## Ga4PAs2Sb in Pm, No. 6, (100) plane strained biaxially by -1%
PBEsol results
lattice constant a: 7.033 Å
lattice constant b: 4.002 Å
lattice constant c: 6.946 Å
density: 5.230 g/cm³
mean distance to the nearest neighbour: 2.422 Å
shortest distance from P to its first shell of neighbours: 2.350 Å

## GeSe (germanium selenide), freestanding sheet, +0.8% uniaxial strain along the shortest lattice vector
PBEsol results
lattice constant a: 3.970 Å
lattice constant b: 4.035 Å
mean distance to the nearest neighbour: 2.506 Å
height between the outermost atoms: 2.652 Å
shortest distance from Ge to its first shell of neighbours: 2.506 Å
longest distance from Ge to its first shell of neighbours: 3.001 Å